lanthanum bismuth sulfide (LaBiS3) in P21/c was studied in r²SCAN+rVV10, where its conduction-band density-of-states effective mass equals 2.8 m₀, its electron effective density of states (Nc) at room temperature equals 1.2e+20 cm⁻³, its energy separation to the next conduction band equals 0.00 eV, its effective hole mass equals 1.0 m₀, its mh* (DOS) equals 1.8 m₀ and its Nv at room temperature equals 5.9e+19 cm⁻³.
C10H11Br2CuNO5S in P-1 was studied in r²SCAN+rVV10, where its conduction-band density-of-states effective mass equals 14 m₀, its electron effective density of states (Nc) at room temperature equals 1.3e+21 cm⁻³, its energy offset of the next same-spin conduction band equals 0.00 eV, its ΔE from CBM to opposite-spin CBM equals 1.03 eV, its effective hole mass equals 9.6 m₀ and its mh* (DOS) equals 3.5 m₀.
Within r²SCAN, silver titanium fluoride (AgTiF5) in Immm is found to have a conduction-band density-of-states effective mass of 7.0 m₀, an electron effective density of states (Nc) at room temperature of 4.7e+20 cm⁻³, an energy separation to the next conduction band of 0.10 eV, an effective hole mass of 2.8 m₀, a mh* (DOS) of 7.0 m₀ and a Nv at room temperature of 4.7e+20 cm⁻³.
Within r²SCAN+rVV10, BaLaSb2S6 in P21/c is found to have a conduction-band density-of-states effective mass of 1.6 m₀, an electron effective density of states (Nc) at room temperature of 5.3e+19 cm⁻³, an energy separation to the next conduction band of 0.00 eV, an effective hole mass of 2.0 m₀, a mh* (DOS) of 2.4 m₀ and a Nv at room temperature of 9.5e+19 cm⁻³.
Within r²SCAN+rVV10, RbHoSiSe4 in P21/m is found to have a conduction-band density-of-states effective mass of 1.6 m₀, an electron effective density of states (Nc) at room temperature of 5.2e+19 cm⁻³, an energy separation to the next conduction band of 0.35 eV, an effective hole mass of 0.89 m₀, a mh* (DOS) of 1.8 m₀ and a Nv at room temperature of 6e+19 cm⁻³.
Ag6BrCl5 in P3m1 was studied in r²SCAN+rVV10, where its conduction-band density-of-states effective mass equals 0.30 m₀, its electron effective density of states (Nc) at room temperature equals 4.1e+18 cm⁻³, its energy separation to the next conduction band equals 0.64 eV, its effective hole mass equals 1.2 m₀, its mh* (DOS) equals 2.8 m₀ and its Nv at room temperature equals 1.2e+20 cm⁻³.
orthorhombic molybdenum(VI) fluoride was studied in r²SCAN+rVV10, where its conduction-band density-of-states effective mass equals 14 m₀, its electron effective density of states (Nc) at room temperature equals 1.4e+21 cm⁻³, its energy separation to the next conduction band equals 0.00 eV, its effective hole mass equals 13 m₀, its mh* (DOS) equals 13 m₀ and its Nv at room temperature equals 1.2e+21 cm⁻³.
CaFe4(PO4)4 in P-1 was studied in r²SCAN+U, where its conduction-band density-of-states effective mass equals 17 m₀, its electron effective density of states (Nc) at room temperature equals 1.7e+21 cm⁻³, its energy offset of the next same-spin conduction band equals 0.00 eV, its mh* (DOS) equals 17 m₀, its Nv at room temperature equals 1.8e+21 cm⁻³ and its VB1–VB2 splitting in the spin channel of the VBM equals 0.03 eV.